Simulation summary

Crystal  Space group  Method  Remark  Highest-frequency Γ mode without LO–TO splitting [cm⁻¹]
AgVGe  P4/nmm  DFT (PBEsol)  without LO-TO splitting  271